Computed values

La-Mg-Zn compound LaMg<sub>6</sub>Zn<sub>6</sub> (Immm, no. 71) | r2SCAN | states at the Fermi level per eV per atom of its element (La 5d) 0.76 | states at the Fermi level per eV per atom of its element (La 4f) 0.090 | states at the Fermi level per eV per atom of its element (Zn 3d) 0.005
Ca-Pd-Ag compound Ca<sub>11</sub>Pd<sub>4</sub>Ag<sub>9</sub> (Cmmm, no. 65) | r2SCAN | field gradient Vzz (Pd) 6.89 ×10²¹ V/m² | field gradient's asymmetry (Pd) 0.57 | quadrupole coupling size (Pd) 110 MHz | highest NQR line (Pd) 31.2 MHz
monoclinic UCl2F2 (C2/m, No. 12) | r²SCAN+rVV10 | computed band gap 1.2 eV
RbCuUSe<sub>3</sub> (rubidium copper uranium selenide) (Cmcm, no. 63) | r²SCAN+rVV10 | site moments (Cu) -0.05 μB | site moments (U) 2.01 μB
FrAuH3 (I4/mmm) | r2SCAN | electron density of states mass 1.9 m_e | effective density of conduction states at 300 K 6.6e+19 per cm³ | distance to the next conduction band 0.98 eV | hole mass 0.85 m_e | hole density of states mass 3.2 m_e | effective density of valence states at 300 K 1.4e+20 per cm³
Hg<sub>2</sub>PaBr<sub>4</sub> (mercury protactinium bromide) (C2/m, no. 12) | r²SCAN+rVV10 | energy above hull 135 meV/atom | cohesive energy 3.11 eV/atom | density 6.44 g/cm³ | formation energy with spin-orbit coupling -1.043 eV/atom
Y-Ag-Zn compound Y<sub>3</sub>AgZn (Cmcm, no. 63) | r2SCAN | net moment 0.0 μB per atom
Ba<sub>2</sub>CuWO<sub>6</sub> (barium copper tungsten oxide) (C2/m, no. 12) | r2SCAN | electron density of states mass 22 m_e | effective density of conduction states at 300 K 2.6e+21 per cm³ | distance to the next conduction band of its spin 1.38 eV | hole mass 3.4 m_e | hole density of states mass 5.0 m_e | effective density of valence states at 300 K 2.8e+20 per cm³
Mn-Cu-Zn compound MnCu<sub>4</sub>Zn<sub>7</sub> (P-1, no. 2) | r2SCAN | mean Bader basin volume (Mn) 12.1 Å³ | mean Bader basin volume (Cu) 13.1 Å³ | mean Bader basin volume (Zn) 13.1 Å³
La-Co-Al compound LaCoAl (Pnma, no. 62) | r2SCAN | field gradient Vzz (La) 5.15 ×10²¹ V/m² | field gradient's asymmetry (La) 0.56 | quadrupole coupling size (La) 25.7 MHz | highest NQR line (La) 5.32 MHz | field gradient Vzz (Co) 3.46 ×10²¹ V/m² | field gradient's asymmetry (Co) 0.19
TiOI (Pmmn, no. 59) | r²SCAN+U+rVV10 shifted to the HSE06 gap | computed onset above band gap 0.78 eV | onset of direct absorption at 10 per μm 2.77 eV | direct absorption at 589 nm 0.026 per μm | efficiency of an ideal solar cell 0.5 μm thick by direct absorption 8.6 %
Ca2Ir3CuSn4 (P-4m2), 119Sn Mössbauer spectrum | r2SCAN | mean isomer shift against CaSnO3 or SnO2 1.59 mm/s